Computed values

We ran BEEF-vdW on rescaled rev-vdW-DF2 geometries on a single W-for-Si substitution 4.9 Å under the mixed Ni–Si termination of NiSi(111) (lattice parameters b < a < c) (remark: the same calculation in rev-vdW-DF2 missed its lab check on pure metals) and found that its formation energy of substitutional W on the Si site (referenced to the elemental solids) is 2.84 eV.

When Cl at the (11-21)[1-100] symmetric tilt grain boundary in hcp Ru (one solute atom per 0.84 nm²) is calculated with RPBE (remark: only its sign in r2SCAN was checked against measurements), the Δ(2γ_int) per solute atom in the Rice-Wang model, solute in the as-cleaved position (negative = embrittling) is -4.81 eV.

We ran HSE06 on the arsenic–vacancy complex (AsSi–VO) in quartz (O2Si) (P3221, #154) (charge 0, spin 1/2, about C1 symmetry, nucleus: O with 2 Si at 1.62 to 1.63 Å, 1.63 Å from the atom with the most spin) and found that its ¹⁷O isotropic hyperfine coupling constant is -71.4 MHz, its anisotropic part b of the ¹⁷O hyperfine interaction (A∥ = a_iso + 2b) is -5.76 MHz, its ¹⁷O nuclear quadrupole coupling e²Qq/h is -5.54 MHz, its quadrupole asymmetry parameter is 0.11, its integrated spin magnetization in the atom's Voronoi volume is 0.040 electrons and its Ns↑ − Ns↓ in the atom's PAW sphere is 0.008 electrons.

When a 3-layer stack of WSi2N4 in AbBcBbA CaAbAaC AbBcBbA stacking (anion positions in capital letters, lowest atomic plane first) is calculated with r²SCAN+rVV10, the interlayer gap d between layers 1 and 2 from the bottom, measured between facing atomic planes is 2.993 Å and the interlayer gap d between layers 2 and 3 from the bottom, measured between facing atomic planes is 2.993 Å.

We ran rev-vdW-DF2 on COS on clean Ir(111) (intact molecule, surface coverage 0.98 nm^-2) (remark: the same calculation in r2SCAN+rVV10 missed its lab check; at best metastable, as a reacted form is lower in r2SCAN+rVV10) and found that its E_slab+ads − E_slab − E_ads,free is -0.60 eV.

When a surface O atom (bonded to 2 Hf, and to Al of the adsorbate; 1.0 Å below the adsorbate-free surface's top heavy atom) beside the adsorbed product of the step O-H* + AlEt3 → O-AlEt2* + C2H6 on a-HfO2 with OH coverage of 6.7 nm⁻² (coverage 0.84 × 10¹⁴ cm⁻²) is calculated with r²SCAN+rVV10 (remark: one small patch, and a learned potential made the glass; the product may have lower forms), the min. O-Hf bond distance is 2.04 Å, the maximum O–Hf bond length is 2.14 Å and the d(O–Al_ads) is 1.82 Å.

We ran ωB97M-V/C-PCM//B3LYP-D4 on ethylenediamine-mediated aqueous Si–N bond hydrolysis in the Si(NH2)2(OH)-NHSiH3 cluster model of SiN_x (plus 3 explicit H2O, etchant conc. 1 M, proceeding associatively) (remark: this method missed its lab check; the change with temperature is unreliable; ωB97M-V's Si-N barriers are far below those from measured etch rates) and found that its decadic logarithm of the Eyring–Polanyi rate per bond in s⁻¹ at 80 °C with etchant at 1 mol dm⁻³ is 0.4.

We ran DD-r²SCAN on the tin–vacancy complex (SnGa–VGa) in hexagonal GaN (net spin moment: 2 μB for charge 0, 1 μB for charge -1) (remark: from an extrapolated curve; such barriers missed their lab check, and real ones can be far lower) and found that its classical electron capture barrier at charge 0 from the configuration coordinate diagram is 0.60 eV and its classical hole trapping barrier from configuration-coordinate potential energy curves, defect charge -1 before capture is 0.68 eV.

We ran r²SCAN+rVV10 on rev-vdW-DF2 geometries on an ordered monolayer of the silanetriol C8H20O3Si (O-H* + R-Si(OH)3 → O-Si(OH)2R* + H2O, R = octyl) on 4H-SiC(0001), with one OH on each top Si atom (3.49 molecules per nm², 2 per cell) (remark: this kind of calculation missed its lab check; on the hexagonally stacked one of this polytype's two terraces; such changes were mostly too negative; the silanes aren't cross-linked) and found that its work function shift ΔΦ on coating (vacuum-level step, excluding band bending) is 0.50 eV.

When Mo on Zr's site in monoclinic ZrO2 (P21/c) (net spin 0 μB at charge +2 and 1 μB at charge +1) is calculated with r²SCAN (remark: this method missed its lab check), the ε(2+/+) − Ev is 1.60 eV and the Ec − ε(2+/+) is 2.55 eV.

We ran r²SCAN on a Zn atom (neighbours O at 1.94, 2.00, 2.03 and 2.09 Å; H at 1.72 Å; nearest metal Zn at 2.85 Å; 1.72 Å from the defect) at interstitial H (charge 0; as H on metal; nearest metals Zn at 1.7 Å, In at 2.1 Å, In at 2.7 Å, In at 3.1 Å and Ga at 3.3 Å) in amorphous InGaZnO4 (remark: a learned potential made the glass; the structure isn't a minimum in HSE06; this form is never the stable one in HSE06) and found that its Ns↑ − Ns↓ in the atom's PAW sphere is -0.007 electrons, its p spin population ρp inside the atom's PAW sphere is -0.003 electrons and its d contribution to the atomic spin moment inside the PAW sphere is 0.074 electrons.

When a freestanding (001)-oriented tetragonal Hf0.5Zr0.5O2 (P42/nmc) thin film with a thickness of 6 cation layers (cations ordered in alternating Hf and Zr planes, 1 HCl added to each face of the 26 Å² surface cell, Miller indices for a 3.6 × 3.6 × 5.2 Å cell) is calculated with r²SCAN+rVV10 (remark: not checked against measurements; the film left that phase as it relaxed, and what it became depends on the search), the average bond length of surface Cl bonded to 1 cation is 2.45 Å, the average Bader charge q(Cl) at surface sites with 1 nearest-neighbour cation is -0.68 e, the mean d(M–O_2c) at the surface is 1.97 Å, the average Bader charge of surface O_2c is -1.25 e, the mean d(M–O_3c) at the surface is 2.05 Å and the average Bader charge of surface O_3c is -1.29 e.

We ran LAK on r²SCAN geometries on a Ga atom (neighbours O at 1.84, 1.85 and 1.85 Å; nearest metal Zn at 3.01 Å; 1.9 Å from the defect) with the most spin in its sphere at an O vacancy (charge +1; the missing O was bonded to 1 In, 1 Ga and 2 Zn; nearest metals Ga at 1.9 Å, Zn at 2.2 Å, Zn at 2.2 Å, In at 2.9 Å and Ga at 3.2 Å) in amorphous multicomponent oxide with In, Ga and Zn cations in a mole ratio of 4:2:3 (remark: not checked against measurements; a learned potential made the glass; the isotropic part lacks core polarization; this form is never the stable one in HSE06) and found that its ⁶⁹Ga isotropic hyperfine coupling constant is 1301 MHz, its smallest-magnitude principal value of the ⁶⁹Ga hyperfine tensor is 1236 MHz, its principal ⁶⁹Ga HFCC (middle in magnitude) is 1238 MHz and its largest-magnitude principal value of the ⁶⁹Ga hyperfine tensor is 1431 MHz.

We ran B3LYP-D4/C-PCM on the third intermediate in the aqueous cleavage of the Si-Si bond of SiH2F-SiH3 (a cluster model of silicon) by HF2⁻ (3 further explicit waters, etchant at 1 mol/L, associative path; at this point: with the bond broken and a new group on the center) and found that its Si(central)–Si(leaving) bond length is 5.257 Å.

We ran PBEsol on Cl-doped Σ13 (431)[-111] symmetric tilt grain boundary in bcc Mo (A = 1.01 nm² per solute) (remark: only its sign in r2SCAN was checked against measurements) and found that its Δ(2γ_int) per solute atom in the Rice-Wang model, solute in the as-cleaved position (negative = embrittling) is -4.12 eV.

When gaseous SiMe3(acac)⁻ (doublet, anion of: (acetylacetonato)trimethylsilane) is calculated with ωB97X-D3(BJ), the shortest center-to-ligand Si-C distance is 1.913 Å, the maximum centre-to-ligand Si–C distance is 1.961 Å, the shortest center-to-ligand Si-O distance is 1.731 Å, the maximum centre-to-ligand Si–O distance is 1.898 Å, the min ∠C-Si-C is 94 degrees and the largest ∠C–Si–C is 120 degrees.

We ran HSE06 on interstitial O in alpha-Al2O3 (R-3c) (in its lowest form at each charge) (remark: not checked against measurements) and found that its lowest principal value of the elastic dipole tensor for q = -2, EF = E_VBM (positive = expansive) is 2.0 eV, its P2 (principal elastic dipole components ordered P1 ≤ P2 ≤ P3, positive = expansive), q = -2, EF = E_VBM is 26.5 eV and its maximum eigenvalue of the elastic dipole tensor Pij for q = -2 and EF = E_VBM (positive = expansive) is 28.4 eV.

When the etch step (*Si)2SiF2 → the surface without it + SiF2(g) (SiF2 leaving; once the site has reacted with 1 HF) on Si(111) with one H bonded to every outermost Si atom (in-plane supercell area: 1.15 nm2) is calculated with r²SCAN+rVV10 (remark: this method missed its lab check on barriers; no saddle was found), the E_act is 3.26 eV.

When the gas-phase dissociation THF⁺ → C4H7O (SMILES [CH]1CCCO1) + H⁺ (parent molecule: tetrahydrofuran) is calculated with ωB97M-V//ωB97X-D3(BJ) (remark: not checked against measurements), the energy change on dissociation at 0 K is 8.14 eV.

We ran RPBE on r²SCAN geometries on a single interstitial Au atom in a-TaC (initially placed in the largest voids and relaxed, averaged over sites) (remark: the same calculation in r2SCAN missed its lab check; a learned potential made the glass; the glass settled further at some sites; single hops understate the barrier to diffusion) and found that its lowest hopping barrier (single jump) is 1.38 eV and its dissolution energy at the saddle point of the lowest-barrier hop, relative to bulk Au is 2.09 eV.

We ran r²SCAN ΔSCF on the vacancy–hydrogen complex (v_Se–H_i) in 2H-Se2W (2H polytype, at the measured lattice, charge +1, atom: W with 1 H at 2.05 Å and 5 Se at 2.51 to 2.53 Å, 2.0 Å from the defect) (remark: such values missed their lab check, which had only other elements) and found that its W 4f BE shift due to initial-state effects, relative to the perfect lattice is 0.63 eV.

We ran LC-ωPBE-D3(BJ)/SMD//B3LYP-D4 on aqueous-phase Si–N bond breaking by H3PO4 in silicon nitride modeled by the Si(NH2)2F-NHSiH3 cluster (1 further explicit water, etchant at 1 mol/L, associative path) (remark: this method missed its lab check; probably overstates the barrier, as another protonated group would leave first; ωB97M-V's Si-N barriers are far below those from measured etch rates) and found that its Gibbs energy of activation at 25 °C taken as the largest increase from the reactants or any preceding minimum is 33.1 kJ/mol and its decadic logarithm of the Eyring–Polanyi rate per bond in s⁻¹ at 25 °C with etchant at 1 mol dm⁻³ is 7.0.

We ran one-shot HSE06 on r²SCAN+rVV10 orbitals and geometries on a free-standing (100) film of 5 cation layers cut from body-centred tetragonal (P42/mnm) AlN (indexed with a = 5.3 Å, b = 5.3 Å, c = 3.1 Å, no adsorbates) (remark: not checked against measurements; the k-mesh can miss a band edge) and found that its EA (bulk band edge, mean of both faces) is 1.58 eV.

When orthorhombic Ge2W (Pnma, #62) (r2SCAN-relaxed structure, b < a < c) is calculated with HSE06, the Fermi velocity averaged over the Fermi surface is 4.65 ×10⁵ m/s.

When cubic Al3Zr (Pm-3m, #221) (Al-rich by 0.2 at.%) is calculated with PBEsol + transition-state theory with r²SCAN vibrations (remark: the same calculation in r2SCAN missed its lab check on diffusion in compounds; a lower path may exist), the Arrhenius activation energy of the Zr net-transport diffusion coefficient (not the tracer one) at 300 °C is 3.33 eV, the log10 D_Zr (cm²/s) at 100 °C, net transport, not tracer is -45.6, the log10 D_Zr (cm²/s) at 300 °C, net transport, not tracer is -30.0 and the log10 D_Zr (cm²/s) at 400 °C, net transport, not tracer is -25.6.

We ran PBE0-D3(BJ) on r²SCAN+rVV10 geometries on the reaction Si-CH3 + HCl → Si-Cl + CH4 of one molecule with one Si-CH3 bond in Si30C10O55H30 model of organosilicate glass (SiCOH) with a methyl-to-silicon ratio of 1:3 (scission of a representative 1.83 Å bond, with 3 O and 1 C around the attacked silicon and 3 H and 1 Si around the leaving carbon, whose other bonds lie 110°, 110° and 112° from it) (remark: not checked against measurements; the glass is a bond-switching model) and found that its energy of the molecular precursor state relative to the gas-phase molecule plus the empty glass is -0.07 eV.

We ran r²SCAN-D4//ωB97X-D3(BJ) on the gas-phase ion-pair formation e⁻ + CH2FCH=CH2 → CH2FCHCH⁺ (rearranged) + H⁻ + e⁻ (parent molecule: 3-fluoropropene) (remark: not checked against measurements) and found that its thermochemical threshold at 0 K is 11.81 eV.

We ran PBE0-D3(BJ) on r²SCAN+rVV10 geometries on the reaction B-O + NH3 → B-NH2 + H-O of one molecule with one B-O bond in B-doped silica glass with B/Si = 4/15 (simulated as Si30B8O72) (one typical site, d(B–O) = 1.36 Å, ∠B–O–Si = 143°, attacked B coordination 3 O, leaving O coordination 1 B + 1 Si) (remark: the same calculation in r2SCAN+rVV10 missed its lab check on reaction energies; the glass is a bond-switching model) and found that its reaction energy relative to the gas-phase molecule and the pristine glass (negative = exothermic) is 0.25 eV.

We ran vdW-DF2 on AsMe3 adsorbed on bare Cu(111) (intact molecule, surface coverage 1.14 nm^-2) and found that its d_min(As_ads-Cu_surf) is 2.51 Å.

We ran rev-vdW-DF2//r²SCAN+rVV10 on the reaction [C2F3O2]* + HfCl4 → Cl* + [C2F3O2]HfCl3 at a full inhibitor layer of CF3COOH (bound by CF3COOH + NH2* → C2O2F3* + NH3; 3.4 per nm²) on amorphous Si3N4 with 4.3 NH2 and 4.3 NH per nm² (1.16 nm² cell) (remark: not checked against measurements; its edge-sharing tetrahedra may be unusually reactive; one patch of a glass that a learned potential made; the slab has a lower form) and found that its ΔETS (vs. separated reactants) is 1.15 eV, its transition-state energy relative to the adsorbed state is 1.83 eV, its ΔE_rxn (separated reactants → adsorbed products) is 0.20 eV and its ΔEr for non-interacting reactants going to non-interacting products is 0.36 eV.

When the gas-phase reaction NHI2 → NI2 + H is calculated with CCSD(T)//PBE0-D3(BJ) (remark: not checked against measurements), the bond dissociation enthalpy, ΔH_298 is 358.6 kJ/mol.

When gaseous CF2ICF2I (name: tetrafluoro-1,2-diiodoethane) is calculated with r²SCAN-D4//ωB97X-D3(BJ) (remark: not checked against measurements), the adiabatic ionization energy (rearranged cation) is 9.23 eV, the EA (vertical) is 0.94 eV, the adiabatic electron affinity (anion is a weakly bound complex of fragments) is 2.02 eV and the vertical detachment energy (VDE) of the anion as a loosely bound fragment complex is 3.35 eV.